DFT results

Compound, Case, Method, Shortest La-C distance (center to ligand) [Å], Longest La-C distance (center to ligand) [Å], Allyl-La-allyl angle [degrees]
gaseous La(allyl)3, name: tris(allyl)lanthanum, ωB97X-D3(BJ), 2.649, 2.756, 114